Q: What does DFT-PBE give for the (110) surface of fluorite-type CoSi2 (Fm-3m) (7.5 Å film)?
A: The electronic DOS in a window of about ±0.2 eV centered on the Fermi energy is 0.650 states/eV per atom.

Q: What does DFT-r2SCAN give for a neutral N monovacancy (next to 4 Hf and 2 Ti) in ordered Hf0.5Ti0.5N (P4/mmm) (supercell of 32 atoms)?
A: The electronic DOS in a window of about ±0.4 eV centered on the Fermi energy is 0.414 states/eV per atom.

Task: estimate the r²SCAN+D3(BJ) result for a sheet of alpha-titanous chloride (1-layer) (remark: doubtful: the reference from which the result counts may be unsound).
Answer: cleaving energy 0.14 J/m^2

Task: estimate the DFT-PBEsol result for O substituting for C in Nb4C2PS (P-6m2) (under +2.4% of biaxial strain in the (0001) plane, 1 in 8) (remark: doubtful: it includes the strain energy of another functional's geometry).
Answer: ΔE_sub -1.23 eV

Q: What does MACE-MPA-0 (machine-learned potential) give for a neutral Ba monovacancy in rock-salt barium monotelluride (Te-rich limit, 32-atom supercell)?
A: The energy of formation is 0.62 eV.

Task: estimate the DFT (LDA) result for a sheet of Hf2TiSe6 (C2/m) (1-layer) (remark: doubtful: the gap is so narrow that the bands may be crossed or inverted).
Answer: calculated lowest direct band-gap energy E_dir 0.067 eV

Task: estimate the DFT (LDA) result for Ge5Si(11-20) (P3m1) (slab thickness 6.1 Å, H-passivated).
Answer: IP 4.75 eV

Q: What does DFT (LDA) give for a sheet of H4SnN2F2 (C2/m) (2-layer stack)?
A: The CBM depth below vacuum is 2.75 eV.

Q: What does DFT-PBE give for the (100) surface of HfTi2 (C2/m) (5.3 Å film)?
A: The vacuum work function is 3.43 eV.

Task: estimate the rev-vdW-DF2 result for a neutral Ta vacancy in TaMoS3Se (P3m1) (24-atom cell, from the pure elements).
Answer: energy of formation 5.41 eV

Task: estimate the DFT (LDA) result for ordered Ge0.25Si0.75 (Fmm2).
Answer: ΔH_f 0.13 eV per atom

Q: What does PBE+D3(BJ) give for a neutral S monovacancy (site 4 of 4) in TaWMo2S8 (P-6m2) (supercell of 36 atoms)?
A: The average outward displacement of the defect's nearest neighbors is 0.029 Å and the displacement d_max of the most displaced host atom is 0.032 Å.